{"formula": "K3Ag3Sb2", "sg": "R-3m", "xc": "LDA", "electron effective mass [electron masses]": 0.19}
{"formula": "ordered PtS0.6SeTe0.4", "sg": "P3m1", "case": "at 6 GPa", "xc": "rVV10", "lowest optical phonon at the zone centre (negative if imaginary) [cm⁻¹]": 29.39}
{"formula": "AuCdCuZn", "sg": "F-43m", "xc": "WC", "formation energy [eV per atom]": -0.07}
{"formula": "NbNi5", "sg": "F-43m", "case": "at 6 GPa", "xc": "PBEsol", "calculated band gap [eV]": 0.00}
{"formula": "Sr2AgAs", "sg": "R-3m", "xc": "TM", "volume [Å³ per atom]": 33.0}
{"formula": "NbTi5C3N3", "sg": "P4mm", "xc": "PET-MAD-S 1.6 (machine-learned potential)", "bulk modulus [GPa]": 260}
{"formula": "LuGaNb2O8", "sg": "Cm", "xc": "r²SCAN+D3(BJ)-ATM", "remark": "doubtful: it includes the strain energy of another functional's geometry", "formation energy [eV per atom]": -2.92}
{"formula": "LaAsO4", "sg": "I41/a", "xc": "DD-RSH-CAM", "calculated smallest direct gap [eV]": 8.130}
{"formula": "MgMoN2", "sg": "P63/mmc", "case": "+3% biaxial strain in the (10-10) plane", "xc": "PET-OMAD-S (machine-learned potential)", "energy relative to the unstrained cell [meV/atom]": 28.34, "mean in-plane stress, positive in tension [GPa]": 14.98}
{"formula": "ordered Sn0.2Ge0.8", "sg": "R3m", "case": "+1.6% uniaxial strain along [0001], other dimensions held", "xc": "r2SCAN", "remark": "without LO-TO splitting", "highest zone-center phonon [cm⁻¹]": 274}
{"formula": "Na2CuTaS4", "sg": "I-42m", "xc": "r2SCAN", "remark": "without LO-TO splitting", "highest zone-center phonon [cm⁻¹]": 426}
{"formula": "SrV2O6", "sg": "C2/m", "xc": "TASK", "calculated smallest direct gap [eV]": 3.233}